| Compound | Theory | Remark | Result |
|---|---|---|---|
| monolayer LaOBr stacked on monolayer BiITe | r2SCAN+rVV10 with HSE06 band edges | - | conduction band discontinuity ΔE_c (positive if higher in LaOBr) 2.23 eV |
| LaOI on WTeS | r2SCAN+rVV10 with HSE06 band edges | - | conduction band discontinuity ΔE_c (positive if higher in LaOI) 1.88 eV |
| monolayer BiOI stacked on monolayer SnS | r2SCAN+rVV10 with HSE06 band edges | - | conduction band discontinuity ΔE_c (positive if higher in BiOI) -1.82 eV |
| monolayer WSi2N4 stacked on monolayer PtSeTe | r2SCAN+rVV10 with HSE06 band edges | - | conduction band discontinuity ΔE_c (positive if higher in WSi2N4) 0.647 eV |
| monolayer CdCl2 stacked on monolayer MgPSe3 | r2SCAN+rVV10 with HSE06 band edges | - | conduction band discontinuity ΔE_c (positive if higher in CdCl2) -0.0125 eV |
| monolayer ZrNCl stacked on monolayer SnS | r2SCAN+rVV10 with HSE06 band edges | unreliable, as it has next to no gap | conduction band discontinuity ΔE_c (positive if higher in ZrNCl) -1.58 eV |
| monolayer HfS2 stacked on monolayer MoTeS | r2SCAN+rVV10 with HSE06 band edges | - | conduction band discontinuity ΔE_c (positive if higher in HfS2) -0.111 eV |
| monolayer PtTeSe stacked on monolayer HfNCl | r2SCAN+rVV10 with HSE06 band edges | - | conduction band discontinuity ΔE_c (positive if higher in PtTeSe) -0.444 eV |
| monolayer Sb2Te2Se stacked on monolayer MoTe2 | r2SCAN+rVV10 with HSE06 band edges | - | conduction band discontinuity ΔE_c (positive if higher in Sb2Te2Se) -0.691 eV |
| monolayer MgCl2 stacked on monolayer WSTe | r2SCAN+rVV10 with HSE06 band edges | - | conduction band discontinuity ΔE_c (positive if higher in MgCl2) 1.12 eV |
| PbO on HfS3 | r2SCAN+rVV10 with HSE06 band edges | - | conduction band discontinuity ΔE_c (positive if higher in PbO) 2.61 eV |
| MoTeS on Mo0.5W0.5S2 | r2SCAN+rVV10 with HSE06 band edges | - | conduction band discontinuity ΔE_c (positive if higher in MoTeS) -0.702 eV |